First-principles data

When hexagonal NaBrF₂ (P6₃/mmc) is calculated with BEEF-vdW, the lowest optical phonon at the zone centre (negative if imaginary) is -53.99 cm⁻¹.

We ran PET-OMat-S (machine-learned potential) on orthorhombic Nb₅W (Cmmm) and found that its lowest optical phonon at the zone centre (negative if imaginary) is 133.5 cm⁻¹.